First-principles data

A15 Mo₃Ga, (211)-oriented surface, outermost layer Mo, subsurface MoGa | r²SCAN | tensile surface stress averaged over directions: 2.7 N/m
Nb₃TeI₇ (space group #156), H interstitial | r²SCAN+rVV10 with HSE06 band edges | transition level above valence band (+1/0): 0.59 eV | transition level below conduction band (+1/0): 0.58 eV